rhombohedral In₆TeO₁₂ in R-3, #148, temperature: 900, bands: hse06, carriers: electrons, doping: 19 | AMSET without the carriers' screening of phonons (r²SCAN's bands fitted to HSE06's, with spin-orbit coupling) | AMSET-calculated electron mobility μ_e at 900 K 21 cm²/Vs | AMSET electron mobility along the second-best axis at 900 K 21 cm²/Vs | Fröhlich scattering fraction for electrons in the impurity-free crystal at 900 K 99 % | Fröhlich scattering rate for electrons in the pristine material at 900 K 335.4 per ps | AMSET-calculated mobility at 900 K for an electron concentration of 10¹⁹ cm⁻³ 19 cm²/Vs | σ (AMSET, n_e = 10¹⁹ cm⁻³, T = 900 K) 31 S/cm